harmonic transition-state theory on RPBE//rev-vdW-DF2 run on the reaction SiH2Cl2* → SiH2Cl* + Cl* on Ni-terminated δ-Ni2Si(100) (axes b < a < c) precovered with 22.9 Ni per nm², 1.05 nm² cell (remark: the path may rise further; only an estimate, as no saddle converged; further bonds break past the saddle) finished: log10 of the reverse rate constant in s⁻¹ at 300 °C, per site at unit coverages = -6.7, log10 of the reactive sticking probability at 300 °C = -4.8
ωB97X-D3(BJ) run on transition state of the gas-phase silylation Co(acac)2 + Si2H6 → Co(SiH3)(acac) + SiH3OC(CH3)(CHC(CH3)(O)), quartet path; acac: acetylacetonate finished: magnitude of the imaginary wavenumber = 174 cm-1, length of the extra cobalt-silicon bond connecting the two reaction partners = 2.70 Å, Mayer bond order of the extra cobalt–silicon bond connecting the two reactant fragments = 0.27, Hirshfeld group charge Q of the atoms originating from the first reactant = 0.15 e, sum of atomic spin populations over the first reactant = 2.88
DD-RSH-CAM run on orthorhombic germanium(II) selenide, substitutional platinum impurity at the germanium site (remark: a further charge may be stable) finished: max. stable charge state q = 0.00 e, minimum stable charge q_min = -2 e
HSE06 hybrid DFT run on interstitial carbon near the interfaces of SiO2 with the two polar faces of 4H-SiC (model 3), 0.6 Å into the amorphous SiO2 from interface 2, the C face, (000-1), of 4H-SiC against SiO2, bonded to 1 C + 1 O at charge +2, bonded to 1 C + 1 H + 1 O + 1 Si at charge -2, Fermi level at the VBM of 4H-SiC, against graphite (remark: one site in one model; includes a wider rearrangement of the stack; not checked against measurements) finished: E_f (q = +2) = 0.58 eV, E_f (q = +1) = 1.55 eV, E_f (q = 0) = 1.87 eV